Simulation summary

At the HSE06 level, the (Ti_{Mg}–N_{O}) defect complex in magnesia (charge +2, spin 1/2, about C2v symmetry, nucleus: Ti with 5 O at 1.98 to 2.01 Å and 1 N at 2.00 Å, part of the defect, 2.0 Å from the atom with the most spin) shows a net spin on the atom (in its Voronoi cell) of -0.020 electrons, a net s spin on the atom (in its PAW sphere) of -0.002 electrons, a net p spin on the atom (in its PAW sphere) of -0.003 electrons and a net d spin on the atom (in its PAW sphere) of -0.021 electrons.
According to PBEsol on r2SCAN+rVV10 geometries, a shorted capacitor of polar (Pca21) Hf0.5Zr0.5O2 (001) on Ti-ended TiN(111) and under Pd(111) (8 cation planes thick, ordered alloy, rock-salt TiN and fcc Pd strained to fit the film, abrupt single-domain model, polarization counted from cubic fluorite, polarized away from the top interface) (remark: not checked against measurements; the top electrode is strained by up to 5.4%; the film became distorted at an interface) has an out-of-plane electric field in the film (negative if it opposes the polarization) of -8.7 MV/cm.
According to PBEsol on HSE06 geometries, the (Ta_{Hf}–In_{Hf}) defect complex in monoclinic hafnia (P21/c) (charge -1, spin 1/2, about C1 symmetry, nucleus: Ta with 7 O at 2.01 to 2.23 Å, part of the defect and with the most spin) (remark: transition-metal guests' couplings missed their lab check; the orbital term is left out, and may be large; the isotropic part lacks core polarization) has an axial ¹⁸¹Ta hyperfine coupling b (A∥ = a + 2b) of 67.7 MHz.
At the optB88-vdW//rev-vdW-DF2 level, the reaction (Cp)* → cyclo[CCHCHCHCH]* + H* on Ni-terminated δ-Ni2Si(100) (axes b < a < c) precovered with 15.3 Si per nm² (1.05 nm² cell) (remark: the same calculation in rev-vdW-DF2 missed its lab check on clean surfaces' barriers; the barrier may be too high, as the path starts above the reactants' lowest state) shows a reverse activation barrier from the separately adsorbed products of 1.50 eV and an energy of the transition state less that on the clean surface, both relative to the gas of 1.01 eV.
At the r2SCAN level, an O atom (of a hydroxyl; neighbours In at 2.08 Å (which has 5 O), In at 2.29 Å (6 O), In at 2.44 Å (6 O); H at 0.971 Å; 0.97 Å from the defect) at interstitial H (charge -1; as a hydroxyl; nearest metals In at 2.6 Å, In at 2.7 Å, In at 3.2 Å, In at 3.2 Å and In at 3.4 Å) in indium zinc oxide (amorphous, 1 In per 1 Zn) (remark: not checked against measurements; a learned potential made the glass; it may ionize in a larger cell; metals trap two of the electrons, and in HSE06 such forms are almost never as stable as charge +1; without the cell's charged background, about 0.2 eV higher per unit of positive charge; with the core hole its sign may differ) shows an initial-state O 1s binding-energy shift (relative to its element's mean in the defect-free film) of 0.74 eV and an initial-state O 1s binding-energy shift (relative to the same atom without the defect) of 0.61 eV.
At the transition-state theory on RPBE with PBEsol's prefactor level, a single Cu adatom at an A step (with a square microfacet) of Ti(0001) (remark: the same calculation in r2SCAN+rVV10 missed its lab check on barriers) shows a rate per path of hopping along the step's foot (25 °C) of 8.8e+07 s⁻¹, a rate per path of hopping along the step's foot (100 °C) of 7.2e+08 s⁻¹, a rate per path of hopping along the step's foot (250 °C) of 7.8e+09 s⁻¹ and a rate per path of hopping along the step's foot (400 °C) of 2.9e+10 s⁻¹.
At the r2SCAN level, a Zn atom (bonded to 4 O; 3.92 Å from the defect) at an O vacancy holding two H (charge +2; as one H on metal and a hydroxyl; the missing O was bonded to 2 In and 1 Zn; nearest metals Zn at 1.9 Å, In at 2.0 Å, In at 2.0 Å, In at 3.2 Å and Zn at 3.9 Å) in indium zinc oxide (amorphous, 1 In per 2 Zn) (remark: not checked against measurements; a learned potential made the glass; without the cell's charged background, about 0.2 eV higher per unit of positive charge; with the core hole its sign may differ) shows an initial-state Zn 1s binding-energy shift (relative to its element's mean in the defect-free film) of -0.13 eV and an initial-state Zn 1s binding-energy shift (relative to the same atom without the defect) of 0.07 eV.
At the TASK level, a Ga dangling bond (backed by three N) with added SH near the interface of SiO2 on the polar faces of GaN (0.6 Å into the GaN from interface 1, the Ga face, (0001), of GaN against SiO2) (remark: one site in one model; a metastable level in HSE06; a lower structure may be missing; the passivant also bonds to other atoms; a nearby site is lower; a lower state of another sort isn't counted; its depth differs with its charge; the same calculation in HSE06 missed its lab check) shows a transition level above valence band of GaN (+2/+1) of 0.28 eV.
At the r2SCAN on HSE06 geometries level, the (Cl_{O}–Al_{Zr}) defect complex in monoclinic zirconium dioxide (charge -1, spin 1/2, on the O site with 3 Zr at a mean 2.09 Å, about C1 symmetry, nucleus: Zr with 7 O at 2.03 to 2.33 Å, 3.96 Å from the atom with the most spin) (remark: not checked against measurements) shows a quadrupole coupling eQVzz/h of ⁹¹Zr of -31.8 MHz.
According to r2SCAN with a full core hole, an O atom (neighbours In at 2.10 Å (which has 5 O), In at 2.20 Å (5 O), In at 2.24 Å (5 O), In at 2.36 Å (6 O)) in indium gallium oxide (amorphous, 3 In per 1 Ga) (defect-free, quenched sample 7, 1 eV broadening, energy scale calibrated to ZnO's measured peak) (remark: such values missed their lab check; a learned potential made the glass) has an onset of the O K-edge absorption (where the cross-section reaches 0.25 Mb) of 531.51 eV, a centroid of the O K-edge absorption (over 528 to 548 eV) of 538.01 eV, a peak energy of the O K-edge absorption (1st of 2 peaks) of 533.4 eV and a peak energy of the O K-edge absorption (2nd of 2 peaks) of 539.4 eV.
At the B2GP-PLYP-D3(BJ)//ωB97X-D3(BJ) level, gaseous InCl2(NiPr2) (name: dichloro(diisopropylamido)indium) (remark: not checked against measurements; the ion is at best metastable) shows an adiabatic ionization energy of 7.61 eV.
At the HSE06 ΔSCF on r2SCAN+rVV10 geometries level, a C atom (bonded to O and Co; one of 2 alike) of intact adsorbed CoCp(CO)2 on dehydrated a-SiO2 (strained, exposed Si sites, 1.4 free OH nm⁻²) (coverage 0.69 per nm²) (remark: its lab check passed, but had no case like this; one small patch, and a learned potential made the glass; the surface is metastable, as it has a lower form; at best metastable, as a reacted form is lower; less sure, as electrons probably drifted into a level that the hole pulls down) shows a core-level C 1s binding energy (from the vacuum level of the adsorbate-free surface, calibrated to one measured line) of 294.45 eV.
At the r2SCAN-D4/SMD//B3LYP-D4 level, the splitting of the silicon–hydrogen bond of SiH(SiH3)2–H (a cluster mimicking silicon) by the F⁻ anion in water (6 further explicit waters, etchant at 1 mol/L, associative path) (remark: this method missed its lab check) shows a Gibbs energy of the reactant complex relative to the separated reactants (25 °C) of 24.2 kJ/mol, a Gibbs energy of the first transition state relative to the separated reactants (Si-F forms, 25 °C) of 59.2 kJ/mol, a Gibbs energy of the intermediate relative to the separated reactants (adduct, 25 °C) of 55.1 kJ/mol, a Gibbs energy of the second transition state relative to the separated reactants (Si-H breaks and H transfer, 25 °C) of 94.9 kJ/mol and a Gibbs energy of the product complex relative to the separated reactants (25 °C) of -8.5 kJ/mol.
At the r2SCAN level, an O atom (bonded to 1 In, 2 Ga and 1 Zn; 4.00 Å from the defect) at interstitial H (charge -1; as a hydroxyl; nearest metals Zn at 2.3 Å, Ga at 2.6 Å, In at 2.7 Å, In at 2.7 Å and In at 2.8 Å) in amorphous In-Ga-Zn oxide (In:Ga:Zn = 1:2:1) (remark: such values missed their lab check; a learned potential made the glass; metals trap two of the electrons, and in HSE06 such forms are almost never as stable as charge +1; includes a lasting rearrangement of the glass) shows a quadrupole coupling C_Q of ¹⁷O of -2.57 MHz and a field-gradient asymmetry η of 0.49.
According to DD-RSH-CAM, Be_{As} in arsenic selenide (C2/m) (on the 4i site with 6 Se neighbours at a mean 2.68 Å) (remark: a charge may not be stable; this method missed its lab check) has a highest stable charge of 1 e and a lowest stable charge of -1 e.
At the LAK on r2SCAN geometries level, an O atom (bonded to 3 In and 1 Zn; 2.97 Å from the defect) at an O vacancy holding one H (charge +1; as H on metal; the missing O was bonded to 2 In, 1 Ga and 1 Zn; nearest metals Ga at 1.8 Å, Zn at 2.3 Å, In at 2.6 Å, In at 2.9 Å and In at 3.1 Å) in amorphous In-Ga-Zn-O (In:Ga:Zn = 3:1:1) (remark: such values missed their lab check; a learned potential made the glass; the sign means little, as η is near 1) shows a quadrupole coupling C_Q of ¹⁷O of 1.25 MHz.